According to rVV10, Ag3Ca3AsP2 (P-62m) (P-62m chemical order, 44% hetero-pairs) (remark: doubtful: it includes the strain energy of another functional's geometry) has a relative energy vs. the P-62m ordering with 67% heteroatomic pairs of 6.578 meV atom⁻¹.